Computed values

## C-substituted N site in an a-HfO2 layer stack contacted by TiN(001) electrodes, at interface 1, in the electrode monolayer next to the oxide, with 5 Ti–defect bonds, 8.6×10¹³ cm⁻²
GGA-PBEsol results
remark: one site in one model; only its sign was checked against measurements
electron Schottky barrier shift (positive if the effective work function rises): 0.03 eV

## W on Mo's site in a stack of monoclinic HfO2(010) between Mo(110) electrodes with 5.6 more O per nm², interface 1, first electrode layer from the oxide, 9 molybdenum and 2 oxygen neighbours, N = 9.4×10¹³ cm⁻²
GGA-PBEsol results
remark: one site in one model; only its sign was checked against measurements
electron Schottky barrier shift (positive if the effective work function rises): -0.02 eV